Relaxed structures from a DFT study of these cases:
- interstitial P in RhSi (Pnma)
- a neutral Rh vacancy in RhSi (Pnma)
- P trapped at a vacancy of Rh in RhSi (Pnma)
- a neutral Si vacancy in RhSi (Pnma)
- P trapped at a vacancy of Si in RhSi (Pnma)
- P migration by the interstitial mechanism in RhSi (Pnma); at rest P takes a site of Si and pushes that atom out

They can include metastable forms, forms that only their symmetry keeps from distorting, and reference structures, such as a clean host or a free molecule. Many lattices were held, and may come from another functional. Learned potentials proposed many of the starting structures, and made any amorphous part.

A supercell (1 P, 48 Rh and 48 Si atoms), relaxed in r2SCAN:
97
Lattice="0 9.2835 6.3852 0 -9.2835 6.3852 11.102 0 -6.3852" pbc="T T T"
Si 10.08 -0.795 -3.596
Si 10.081 2.332 -3.605
Si 6.573 0.776 -2.814
Rh 8.31 -3.849 -1.895
Rh 8.313 -0.782 -1.92
Rh 8.316 2.326 -1.915
Rh 11.099 -6.829 -1.319
Rh 11.082 -3.818 -1.292
Rh 5.541 -0.804 -1.282
Rh 11.092 -0.762 -1.317
Rh 11.09 2.303 -1.324
Rh 5.544 2.353 -1.279
Rh 11.082 5.373 -1.303
Si 9.31 -5.374 -0.352
Si 9.329 -2.305 -0.373
Si 3.942 0.776 -0.413
Si 9.308 0.775 -0.404
Si 9.326 3.855 -0.369
Si 9.313 6.92 -0.36
Si 3.834 -2.389 -0.344
Si 7.308 -3.866 0.377
Si 7.304 -0.783 0.36
Si 7.307 2.334 0.377
Si 7.303 5.421 0.365
Si 1.776 -1.101 0.549
Rh 0.001 0.758 1.217
Rh 5.561 -5.447 1.298
Rh 11.091 -5.317 1.284
Rh 5.571 -2.363 1.302
Rh 11.081 -2.285 1.308
Rh 5.553 0.776 1.308
Rh 11.065 0.781 1.252
Rh 5.564 3.915 1.302
Rh 11.09 6.868 1.281
Rh 2.729 0.756 1.795
Rh 8.342 -8.517 1.889
Rh 8.331 -5.407 1.901
Rh 8.337 -2.305 1.908
Rh 8.331 0.759 1.904
Rh 8.326 3.886 1.903
Rh 8.331 6.955 1.894
Rh 2.817 -2.507 1.974
Rh 2.813 4.068 1.976
Si 4.537 -6.975 2.844
Si 10.058 -3.864 2.845
Si 4.534 -0.789 2.801
P 10.049 -0.774 2.774
Si 4.524 2.339 2.798
Si 10.048 2.373 2.8
Si 10.055 5.393 2.845
Si 4.573 -3.925 2.858
Si 4.576 5.476 2.857
Si 1.024 -5.325 3.525
Si 1.015 0.77 3.518
Si 6.578 -5.413 3.558
Si 1.018 -2.313 3.564
Si 6.566 -2.323 3.556
Si 6.574 0.785 3.561
Si 1.017 3.856 3.565
Si 6.562 3.869 3.554
Si 6.578 6.959 3.556
Rh 2.777 -0.745 4.445
Rh 2.771 2.291 4.443
Rh 2.753 -6.875 4.533
Rh 8.309 -3.884 4.481
Rh 2.774 -3.845 4.512
Rh 8.357 -0.795 4.465
Rh 8.33 2.361 4.481
Rh 2.78 5.393 4.511
Rh 2.747 8.427 4.527
Rh 11.098 -0.902 5.036
Rh 5.551 -3.849 5.1
Rh 5.571 -0.763 5.085
Rh 5.554 2.317 5.092
Rh 5.554 5.396 5.102
Si 1.504 -8.51 5.697
Si 3.826 -5.345 6.048
Si 3.814 -2.28 6.007
Si 3.816 0.776 6.003
Si 9.299 0.789 5.988
Si 3.813 3.826 6.011
Si 1.752 -3.767 6.738
Si 1.756 -0.753 6.716
Si 7.32 -0.776 6.744
Si 1.746 2.308 6.718
Si 1.758 5.322 6.732
Si 7.312 2.325 6.755
Si 1.779 -6.656 6.969
Rh 5.56 -2.283 7.677
Rh 5.557 0.772 7.683
Rh -0.001 3.859 7.658
Rh 2.781 -2.249 8.289
Rh 2.765 0.776 8.299
Rh 2.784 3.806 8.291
Si 4.537 -0.758 9.227
Si 0.917 0.808 9.788
Si 1.041 -2.426 9.917

A supercell (1 P, 48 Rh and 48 Si atoms), relaxed in r2SCAN:
97
Lattice="0 9.2835 6.3852 0 -9.2835 6.3852 11.102 0 -6.3852" pbc="T T T"
Si 10.114 -0.778 -3.592
Si 10.085 2.332 -3.572
Si 6.572 0.759 -2.884
Rh 8.334 -0.771 -1.966
Rh 8.322 -3.831 -1.9
Rh 8.321 2.298 -1.926
Rh 11.077 -6.958 -1.297
Rh 11.092 -3.88 -1.287
Rh 5.539 -0.779 -1.331
Rh 5.538 2.279 -1.328
Rh 11.096 2.328 -1.295
Rh 11.093 5.4 -1.291
Si 3.777 -2.288 -0.351
Si 9.381 -2.303 -0.399
Si 3.766 0.78 -0.381
Si 9.377 0.774 -0.399
Si 9.366 3.818 -0.353
Si 9.368 6.902 -0.362
Si 9.359 -5.358 -0.338
Si 7.354 -0.762 0.222
Si 7.313 -3.829 0.342
Si 7.311 2.329 0.338
Si 1.747 -0.752 0.389
Si 7.31 5.352 0.357
Si 7.33 -6.834 0.498
Rh 5.533 0.855 1.248
Rh 5.551 -5.341 1.304
Rh 5.596 -2.244 1.328
Rh 0.001 0.797 1.288
Rh 5.562 3.855 1.294
Rh 8.332 -8.528 1.872
Rh 8.35 -5.31 1.924
Rh 2.771 -2.358 1.908
Rh 8.331 -2.256 1.891
Rh 8.334 0.74 1.864
Rh 2.762 0.867 1.908
Rh 8.342 3.841 1.908
Rh 2.785 3.874 1.905
Rh 8.354 6.863 1.899
Si 4.294 -0.73 2.745
Si 4.535 -6.982 2.758
Si 4.472 -3.881 2.819
Si 10.12 -3.846 2.834
Si 10.145 -0.752 2.833
P 6.596 -0.457 2.817
Si 10.066 2.32 2.842
Si 4.509 5.41 2.833
Si 10.104 5.383 2.833
Si 4.559 2.348 2.877
Si 6.565 -5.5 3.527
Si 6.589 -2.699 3.531
Si 6.577 3.953 3.518
Si 6.575 6.973 3.515
Si 1.009 -5.432 3.553
Si 0.996 -2.342 3.56
Si 1.018 0.793 3.564
Si 1.017 3.874 3.55
Rh 2.763 -6.97 4.463
Rh 2.747 -3.92 4.485
Rh 8.341 -3.939 4.485
Rh 2.764 -0.825 4.504
Rh 8.291 -0.845 4.488
Rh 2.759 2.38 4.488
Rh 8.296 2.453 4.54
Rh 2.751 5.465 4.487
Rh 2.761 8.519 4.474
Rh 5.539 -1.1 5.014
Rh 5.517 -4.015 5.112
Rh 0.006 -0.767 5.09
Rh 11.073 -0.764 5.1
Si 6.699 0.82 5.105
Rh 5.483 2.656 5.127
Rh 5.526 5.531 5.097
Si 3.789 0.788 5.935
Si 3.768 -5.462 6.037
Si 3.741 -2.399 6.04
Si 9.357 0.796 6.008
Si 3.722 3.956 6.057
Si 1.73 -6.931 6.727
Si 1.768 2.32 6.734
Si 1.731 5.409 6.75
Si 1.743 -3.882 6.757
Si 7.333 -0.905 6.846
Si 1.764 -0.773 6.758
Rh 5.597 0.741 7.509
Rh 0.008 -5.394 7.68
Rh 5.553 -2.381 7.656
Rh 0.002 -2.304 7.676
Rh 0.013 0.796 7.674
Rh 0.01 3.837 7.682
Rh 0.014 6.931 7.673
Rh 2.774 -2.335 8.286
Rh 2.809 0.775 8.268
Rh 2.773 3.858 8.283
Si 4.526 -0.777 9.152
Si 1.029 0.787 9.941
Si 1.015 -2.313 9.956

A supercell (1 P, 48 Rh and 48 Si atoms), relaxed in r2SCAN:
97
Lattice="0 9.2835 6.3852 0 -9.2835 6.3852 11.102 0 -6.3852" pbc="T T T"
Si 10.073 -0.773 -3.51
Si 10.09 2.287 -3.535
Si 6.554 0.78 -2.799
Rh 8.296 -3.935 -1.918
Rh 8.296 2.39 -1.917
Rh 8.323 -0.773 -1.822
Rh 11.083 -6.94 -1.28
Rh 11.09 -3.909 -1.301
Rh 5.55 -0.774 -1.291
Rh 5.503 2.359 -1.319
Rh 11.09 2.362 -1.301
Rh 11.084 5.393 -1.281
Rh 11.08 -0.774 -1.236
Si 9.345 -5.451 -0.369
Si 9.345 -2.389 -0.417
Si 3.795 -2.322 -0.369
Si 3.795 0.776 -0.37
Si 9.346 0.842 -0.417
Si 9.345 3.905 -0.367
Si 9.358 6.961 -0.309
Si 7.226 -4.044 0.242
Si 7.226 2.497 0.243
Si 1.764 -0.773 0.346
Si 7.297 -0.773 0.411
Si 7.283 5.477 0.358
Rh 5.542 -5.445 1.281
Rh 5.563 -2.343 1.288
Rh 0.015 0.742 1.304
Rh 5.562 0.798 1.287
Rh 5.542 3.9 1.281
Rh 8.324 -2.736 1.785
Rh 8.324 1.188 1.786
Rh 8.325 -5.501 1.878
Rh 2.782 -2.308 1.898
Rh 2.783 0.761 1.897
Rh 2.787 3.855 1.898
Rh 8.325 3.954 1.878
Rh 8.33 -8.504 1.967
Rh 8.331 6.959 1.965
P 8.754 -0.775 2.556
Si 10.845 -0.774 2.643
Si 4.523 -6.967 2.826
Si 4.514 -3.873 2.811
Si 4.539 -0.773 2.808
Si 4.514 2.328 2.81
Si 4.524 5.422 2.826
Si 10.09 5.45 2.849
Si 10.094 -3.991 2.864
Si 10.094 2.444 2.864
Si 1.034 -5.384 3.547
Si 6.55 -5.393 3.536
Si 6.522 -2.361 3.549
Si 6.519 0.816 3.548
Si 1.034 3.837 3.548
Si 6.55 3.848 3.536
Si 1.019 -2.309 3.583
Si 1.019 0.762 3.583
Si 6.555 6.958 3.585
Rh 2.767 -6.921 4.487
Rh 2.763 -3.853 4.48
Rh 8.296 -3.813 4.485
Rh 2.753 -0.774 4.483
Rh 2.764 2.305 4.48
Rh 8.296 2.266 4.484
Rh 2.767 5.376 4.487
Rh 2.785 8.511 4.492
Rh 8.262 -0.77 4.688
Rh 5.522 -3.865 5.09
Rh 5.522 -0.773 5.083
Rh 5.522 2.32 5.09
Rh 5.503 5.379 5.066
Si 3.782 -5.395 6.025
Si 3.779 -2.306 6.022
Si 3.779 0.759 6.022
Si 3.782 3.849 6.024
Si 9.359 0.779 6.079
Si 1.782 -3.911 6.726
Si 7.282 2.26 6.743
Si 1.783 2.365 6.727
Si 1.77 -6.982 6.752
Si 1.721 -0.773 6.78
Si 1.77 5.436 6.751
Si 7.261 -0.772 6.861
Rh 0.032 -2.564 7.626
Rh 0.032 1.017 7.626
Rh 0.015 -5.508 7.68
Rh 5.547 -2.316 7.676
Rh 5.546 0.77 7.677
Rh 0.016 3.961 7.68
Rh 0.014 6.995 7.688
Rh 2.786 -2.346 8.283
Rh 2.786 0.799 8.283
Rh 2.787 3.884 8.283
Si 4.523 -0.773 9.22
Si 1.098 -2.444 9.998
Si 1.098 0.897 9.998
Rh 0.01 -0.773 11.435

A supercell (1 P, 48 Rh and 48 Si atoms), relaxed in r2SCAN:
97
Lattice="0 9.2835 6.3852 0 -9.2835 6.3852 11.102 0 -6.3852" pbc="T T T"
Si 10.077 -0.785 -3.584
Si 10.066 2.289 -3.559
Si 6.581 0.778 -2.814
Rh 8.316 -3.858 -1.899
Rh 8.316 -0.783 -1.899
Rh 8.315 2.313 -1.902
Rh 11.085 -6.883 -1.295
Rh 11.082 -3.839 -1.308
Rh 11.082 -0.801 -1.309
Rh 5.539 -0.738 -1.285
Rh 11.085 2.242 -1.295
Rh 5.559 2.354 -1.279
Rh 11.081 5.231 -1.275
Si 9.326 -5.399 -0.368
Si 3.79 -2.321 -0.417
Si 9.332 -2.32 -0.359
Si 9.325 0.758 -0.368
Si 9.327 3.838 -0.356
Si 9.345 6.963 -0.369
Si 3.872 0.964 -0.233
Si 7.299 -3.875 0.366
Si 7.299 -0.766 0.366
Si 1.762 -0.715 0.408
Si 7.319 2.347 0.357
Si 7.313 5.429 0.367
Rh 5.596 -5.462 1.322
Rh 5.545 -2.321 1.283
Rh 11.099 -2.32 1.306
Rh 0.009 0.8 1.283
Rh 5.596 0.821 1.321
Rh 5.57 3.884 1.302
Rh 2.775 -2.321 1.829
Rh 8.336 -8.526 1.901
Rh 8.33 -5.457 1.893
Rh 8.313 -2.321 1.887
Rh 2.8 0.843 1.92
Rh 8.33 0.817 1.893
Rh 2.793 3.918 1.905
Rh 8.336 3.885 1.9
Rh 8.341 6.963 1.909
Si 9.981 -3.962 2.772
Si 4.544 -3.875 2.794
Si 4.543 -0.766 2.794
Si 9.98 -0.679 2.772
Si 10.066 2.354 2.827
Si 4.548 5.393 2.845
Si 10.077 5.428 2.802
Si 4.543 -6.986 2.854
Si 4.543 2.345 2.853
Si 1.007 -5.383 3.532
Si 1.025 -2.321 3.509
Si 6.566 -2.32 3.543
Si 1.007 0.742 3.532
Si 1.008 3.748 3.529
Si 6.576 -5.413 3.556
Si 6.576 0.772 3.555
Si 6.581 3.865 3.571
Si 6.549 6.963 3.583
Si 2.38 6.961 3.836
Rh 2.767 -3.866 4.418
Rh 2.767 -0.775 4.417
Rh 2.773 -6.854 4.511
Rh 8.312 -3.885 4.489
Rh 8.312 -0.755 4.489
Rh 2.773 2.211 4.511
Rh 8.315 2.33 4.483
Rh 2.791 4.975 4.611
Rh 2.791 8.948 4.61
Rh 5.554 -3.87 5.09
Rh 5.554 -0.771 5.09
Rh 11.081 -0.589 5.11
Rh 5.559 2.288 5.106
Rh 5.54 5.38 5.101
Si 3.854 -2.32 5.896
Si 3.816 -5.35 6.031
Si 3.816 0.709 6.031
Si 9.327 0.805 6.029
Si 3.872 3.677 6.153
Si 1.741 -3.889 6.685
Si 1.741 -0.75 6.684
Si 7.32 2.295 6.742
Si 1.751 -6.922 6.756
Si 7.313 -0.786 6.752
Si 1.751 2.281 6.756
Si 1.762 5.357 6.793
Rh 0.013 6.963 7.626
Rh 0.006 -5.421 7.675
Rh 5.579 -2.32 7.682
Rh 0.005 0.78 7.675
Rh 5.57 0.759 7.688
Rh 0.009 3.843 7.668
Rh 2.83 -2.319 8.035
Rh 2.794 0.726 8.29
Rh 2.8 3.799 8.306
Si 4.548 -0.75 9.23
Si 1.008 0.894 9.914
P 0.286 -2.321 10.049

A supercell (1 P, 48 Rh and 48 Si atoms), relaxed in r2SCAN:
97
Lattice="0 9.2835 6.3852 0 -9.2835 6.3852 11.102 0 -6.3852" pbc="T T T"
Si 10.115 2.015 -3.725
Si 10.079 -0.846 -3.525
Si 6.568 0.764 -2.824
Si 9.947 4.114 -2.836
Rh 8.312 -3.873 -1.871
Rh 8.316 -0.815 -1.874
Rh 8.352 2.346 -1.931
Rh 11.081 2.341 -1.382
Rh 11.093 -6.904 -1.27
Rh 11.095 -3.866 -1.261
Rh 5.542 -0.751 -1.285
Rh 11.094 -0.829 -1.277
Rh 5.562 2.326 -1.304
Rh 11.085 5.442 -1.241
Si 3.812 -2.305 -0.383
Si 3.794 0.815 -0.35
Si 9.335 0.768 -0.407
Si 9.342 -5.391 -0.325
Si 9.345 -2.345 -0.34
Si 9.295 3.86 -0.284
Si 9.3 7.034 -0.237
Si 1.791 -0.809 0.328
Si 7.29 2.351 0.348
Si 7.296 -3.873 0.391
Si 7.305 -0.745 0.378
Si 7.262 5.424 0.411
Rh 0.019 0.581 1.184
Rh 5.548 -5.441 1.289
Rh 5.559 -2.302 1.283
Rh 11.096 -2.305 1.333
Rh 5.559 0.792 1.284
Rh 5.558 3.858 1.286
Rh 11.088 -5.393 1.364
Rh 8.32 -8.593 1.905
Rh 8.288 -5.44 1.897
Rh 2.792 -2.321 1.895
Rh 8.315 -2.304 1.905
Rh 2.775 0.757 1.892
Rh 8.318 0.855 1.899
Rh 2.805 3.862 1.883
Rh 8.322 3.895 1.926
Rh 8.32 6.946 1.945
Si 10.085 -0.448 2.735
Si 4.527 -6.978 2.826
Si 4.527 -3.873 2.803
Si 4.524 -0.753 2.813
Si 4.537 2.309 2.827
Si 4.567 5.411 2.825
Si 10.081 2.401 2.85
Si 10.073 5.414 2.87
P 10.063 -2.614 3.425
Si 6.514 -5.414 3.544
Si 6.491 -2.304 3.529
Si 1.039 -5.391 3.57
Si 1.043 -2.345 3.569
Si 1.041 0.71 3.563
Si 6.563 0.787 3.556
Si 1.195 3.864 3.571
Si 6.554 3.863 3.577
Si 6.546 6.963 3.588
Rh 2.775 -6.935 4.492
Rh 2.779 -3.869 4.481
Rh 8.324 -3.76 4.531
Rh 2.772 -0.792 4.484
Rh 8.324 -0.78 4.47
Rh 2.775 2.278 4.479
Rh 8.321 2.355 4.503
Rh 2.799 5.387 4.479
Rh 2.779 8.575 4.479
Rh 11.067 -0.843 5
Rh 5.557 -3.861 5.089
Rh 5.548 -0.766 5.083
Rh 5.544 2.299 5.096
Rh 5.543 5.406 5.109
Si 3.794 -5.409 6.02
Si 3.793 -2.323 6.012
Si 3.79 0.748 6.03
Si 9.332 0.787 5.984
Si 3.812 3.835 6.02
Si 7.272 -0.792 6.747
Si 1.775 2.345 6.718
Si 1.713 -6.957 6.786
Si 1.738 -3.868 6.776
Si 1.729 -0.767 6.77
Si 7.3 2.287 6.761
Si 1.804 5.41 6.77
Rh 0.012 0.922 7.596
Rh 5.554 -2.31 7.673
Rh 5.554 0.763 7.672
Rh 0.008 3.909 7.664
Rh 0.016 6.917 7.684
Rh 2.807 -2.304 8.268
Rh 2.773 0.79 8.281
Rh 2.783 3.857 8.283
Si 4.546 -0.756 9.216
Si 1.256 -2.323 9.986
Si 1.041 0.836 9.964

A supercell (1 P, 47 Rh and 48 Si atoms), relaxed in r2SCAN:
96
Lattice="0 9.2835 6.3852 0 -9.2835 6.3852 11.102 0 -6.3852" pbc="T T T"
P 10.677 0.773 -4.869
Si 10.07 -0.959 -3.56
Si 10.07 2.505 -3.56
Si 6.551 0.773 -2.83
Rh 8.313 -3.868 -1.893
Rh 8.307 -0.787 -1.913
Rh 8.307 2.333 -1.914
Rh 11.099 -3.865 -1.304
Rh 5.535 -0.772 -1.294
Rh 11.101 -0.768 -1.346
Rh 5.534 2.318 -1.294
Rh 11.1 2.314 -1.346
Rh 11.099 5.411 -1.304
Rh 11.087 -6.965 -1.219
Si 3.8 -2.317 -0.357
Si 9.353 -2.314 -0.366
Si 9.347 0.773 -0.387
Si 9.354 3.86 -0.367
Si 9.356 -5.393 -0.344
Si 3.784 0.773 -0.337
Si 9.356 6.939 -0.345
Si 7.301 -3.839 0.351
Si 1.77 -0.818 0.404
Si 7.309 -0.765 0.352
Si 7.308 2.312 0.351
Si 7.301 5.386 0.351
Rh 5.561 -5.406 1.293
Rh 5.566 -2.318 1.293
Rh 5.586 0.774 1.29
Rh 5.566 3.865 1.293
Rh 8.284 -8.51 1.866
Rh 8.335 -5.353 1.9
Rh 2.799 -2.353 1.912
Rh 8.338 -2.3 1.896
Rh 2.793 0.773 1.897
Rh 8.344 0.774 1.907
Rh 8.338 3.846 1.895
Rh 2.799 3.9 1.912
Rh 8.335 6.898 1.9
Si 4.523 -6.968 2.831
Si 4.536 -3.873 2.831
Si 10.079 -3.797 2.846
Si 4.55 -0.772 2.827
Si 10.072 -0.743 2.846
Si 4.55 2.319 2.827
Si 10.072 2.289 2.846
Si 10.079 5.343 2.846
Si 4.536 5.42 2.831
Si 1.035 -2.351 3.542
Si 1.035 3.897 3.542
Si 1.036 -5.434 3.572
Si 6.562 -5.42 3.551
Si 6.565 -2.332 3.553
Si 1.091 0.773 3.577
Si 6.576 0.773 3.569
Si 6.565 3.878 3.553
Si 6.562 6.966 3.551
Rh 2.752 -6.97 4.496
Rh 2.772 -3.89 4.488
Rh 8.313 -3.87 4.492
Rh 2.785 -0.786 4.477
Rh 8.32 -0.826 4.493
Rh 2.785 2.333 4.477
Rh 8.32 2.373 4.493
Rh 2.771 5.437 4.488
Rh 2.752 8.516 4.497
Rh 5.539 -3.881 5.089
Rh 5.549 -0.787 5.094
Rh 5.548 2.334 5.094
Rh 5.539 5.427 5.09
Rh 11.087 -0.773 5.166
Si 3.8 -5.42 6.028
Si 3.802 -2.324 6.019
Si 3.801 0.773 6.01
Si 9.264 0.773 5.952
Si 3.802 3.871 6.019
Si 1.777 -3.829 6.738
Si 1.765 -0.762 6.724
Si 1.765 2.308 6.724
Si 1.777 5.376 6.738
Si 1.77 -6.918 6.789
Si 7.293 -0.805 6.772
Si 7.293 2.351 6.772
Rh 0.037 -5.244 7.652
Rh 5.561 -2.331 7.678
Rh 0.014 -2.246 7.689
Rh 0.008 0.773 7.665
Rh 5.53 0.773 7.68
Rh 0.014 3.792 7.689
Rh 0.037 6.791 7.653
Rh 2.789 -2.3 8.284
Rh 2.769 0.773 8.282
Rh 2.789 3.847 8.284
Si 4.523 -0.77 9.216
Si 1.036 -2.303 9.957
Si 1.008 0.773 9.968

A supercell (1 P, 47 Rh and 48 Si atoms), relaxed in r2SCAN:
96
Lattice="0 9.2835 6.3852 0 -9.2835 6.3852 11.102 0 -6.3852" pbc="T T T"
Si 10.056 -0.764 -3.595
Si 10.026 2.346 -3.532
Si 6.552 0.773 -2.823
Rh 8.324 -3.867 -1.901
Rh 8.302 -0.774 -1.903
Rh 8.292 2.336 -1.885
Rh 11.097 -3.822 -1.284
Rh 5.53 -0.787 -1.288
Rh 11.088 -0.742 -1.326
Rh 5.536 2.34 -1.293
Rh 11.086 2.294 -1.313
Rh 11.096 5.369 -1.285
Rh 11.101 -7.064 -1.166
Si 9.351 -5.402 -0.368
Si 3.823 -2.368 -0.378
Si 9.339 -2.308 -0.366
Si 3.822 0.793 -0.405
Si 9.323 0.775 -0.356
Si 9.339 3.862 -0.352
Si 9.357 6.948 -0.357
Si 7.313 -3.864 0.361
P 1.829 -0.87 0.368
Si 7.304 -0.774 0.365
Si 7.299 2.324 0.375
Si 7.312 5.415 0.367
Si 0.114 0.942 1.163
Rh 5.557 -5.419 1.29
Rh 5.553 -2.327 1.29
Rh 5.546 0.773 1.281
Rh 5.559 3.889 1.292
Rh 2.682 0.787 1.799
Rh 8.347 -8.497 1.912
Rh 8.337 -5.412 1.898
Rh 2.769 -2.356 1.882
Rh 8.333 -2.317 1.897
Rh 8.327 0.771 1.914
Rh 2.79 3.927 1.91
Rh 8.334 3.861 1.904
Rh 8.345 6.96 1.899
Si 4.541 -6.967 2.822
Si 4.529 -3.876 2.821
Si 10.082 -3.858 2.827
Si 4.543 -0.774 2.81
Si 4.538 2.323 2.806
Si 4.537 5.435 2.834
Si 10.086 5.395 2.831
Si 10.078 -0.764 2.85
Si 10.071 2.305 2.854
Si 6.571 -2.321 3.545
Si 1.007 -5.424 3.6
Si 6.565 -5.402 3.552
Si 1.02 -2.31 3.557
Si 1.041 0.776 3.572
Si 6.561 0.772 3.555
Si 1.03 3.859 3.56
Si 6.569 3.869 3.552
Si 6.574 6.959 3.558
Rh 2.775 -0.764 4.443
Rh 2.775 2.308 4.448
Rh 2.759 -6.94 4.473
Rh 8.323 -3.868 4.489
Rh 2.767 -3.838 4.477
Rh 8.338 -0.813 4.489
Rh 8.328 2.344 4.49
Rh 2.766 5.406 4.493
Rh 2.753 8.486 4.509
Rh 5.549 -3.844 5.088
Rh 5.549 -0.779 5.088
Rh 5.545 2.32 5.087
Rh 5.55 5.402 5.09
Si 3.836 -5.357 5.995
Si 3.798 -2.3 6.02
Si 3.8 0.768 6.007
Si 9.257 0.762 5.994
Si 3.8 3.847 6.016
Si 1.889 -6.806 6.699
Si 1.748 -0.762 6.728
Si 1.753 2.299 6.734
Si 1.755 -3.823 6.752
Si 7.298 -0.78 6.769
Si 7.293 2.328 6.761
Si 1.761 5.342 6.752
Rh 0.014 -5.446 7.677
Rh 0.001 -2.289 7.698
Rh 5.559 -2.309 7.682
Rh 0 0.773 7.696
Rh 5.54 0.764 7.672
Rh 0.003 3.821 7.704
Rh 0.023 6.937 7.677
Rh 2.775 -2.29 8.288
Rh 2.773 0.762 8.285
Rh 2.776 3.827 8.286
Si 4.527 -0.772 9.225
Si 1.008 -2.332 9.972
Si 1.032 0.776 9.954
Rh 0.023 -0.716 11.597

A supercell (1 P, 48 Rh and 47 Si atoms), relaxed in r2SCAN:
96
Lattice="0 9.2835 6.3852 0 -9.2835 6.3852 11.102 0 -6.3852" pbc="T T T"
Si 10.08 -0.791 -3.559
Si 10.071 2.293 -3.57
Si 6.57 0.772 -2.829
Rh 8.315 -3.876 -1.894
Rh 8.318 -0.78 -1.9
Rh 8.325 2.318 -1.901
Rh 11.092 -6.953 -1.288
Rh 11.092 -3.879 -1.288
Rh 5.542 -0.773 -1.296
Rh 11.094 -0.793 -1.295
Rh 5.544 2.325 -1.292
Si 3.793 -2.323 -0.374
Si 9.344 -2.324 -0.362
Si 3.798 0.775 -0.362
Si 9.35 0.772 -0.371
Si 9.339 3.868 -0.367
Si 9.35 6.963 -0.372
Si 9.353 -5.416 -0.348
Si 7.308 -3.868 0.366
Si 1.763 -0.78 0.36
Si 7.308 -0.77 0.359
Si 7.308 2.32 0.361
Si 7.308 5.416 0.36
Rh 5.567 -5.416 1.295
Rh 5.561 -2.322 1.292
Rh 0.013 0.76 1.296
Rh 5.563 0.771 1.293
Rh 5.547 3.869 1.3
Rh 8.335 -8.521 1.897
Rh 8.346 -5.416 1.904
Rh 2.786 -2.331 1.894
Rh 8.335 -2.311 1.898
Rh 2.788 0.762 1.903
Rh 8.339 0.779 1.897
Rh 2.762 3.867 1.915
Rh 8.332 3.868 1.897
Rh 8.338 6.956 1.897
Si 4.537 -6.964 2.831
Si 4.536 -3.868 2.832
Si 10.071 -3.841 2.815
Si 4.535 -0.779 2.829
Si 10.081 -0.758 2.826
Si 4.532 2.313 2.828
Si 10.08 2.326 2.83
Si 4.532 5.423 2.829
Si 10.079 5.41 2.83
Si 1.022 -5.416 3.553
Si 6.573 -5.416 3.556
Si 1.023 -2.335 3.553
Si 6.57 -2.321 3.556
Si 1.017 0.735 3.554
Si 6.571 0.773 3.555
P 1.013 3.868 3.576
Si 6.567 3.868 3.557
Si 6.571 6.962 3.555
Rh 2.767 -6.957 4.492
Rh 2.767 -3.876 4.492
Rh 8.325 -3.867 4.484
Rh 2.768 -0.785 4.484
Rh 8.319 -0.768 4.486
Rh 2.758 2.341 4.481
Rh 8.316 2.328 4.49
Rh 2.759 5.394 4.482
Rh 2.768 8.52 4.485
Rh 5.544 -3.873 5.093
Rh 5.542 -0.775 5.089
Rh 11.095 -0.754 5.091
Rh 0.012 2.323 5.058
Rh 5.536 2.32 5.09
Rh 0.012 5.413 5.058
Rh 5.537 5.414 5.091
Si 3.79 -5.416 6.033
Si 3.798 -2.323 6.023
Si 3.793 0.775 6.011
Si 9.344 0.776 6.023
Si 3.799 3.867 6.03
Si 1.763 -0.768 6.745
Si 7.308 -0.778 6.744
Si 1.76 2.323 6.749
Si 1.76 5.412 6.75
Si 1.759 -6.977 6.751
Si 1.759 -3.855 6.752
Si 7.308 2.319 6.751
Rh 0.018 -5.416 7.71
Rh 0.014 -2.309 7.681
Rh 5.563 -2.319 7.678
Rh 0.013 0.789 7.668
Rh 5.561 0.773 7.677
Rh 0.011 3.868 7.667
Rh 0.012 6.946 7.668
Rh 2.788 -2.31 8.288
Rh 2.787 0.782 8.279
Rh 2.79 3.867 8.286
Si 4.536 -0.77 9.214
Si 1.018 -2.283 9.94
Si 1.023 0.786 9.938
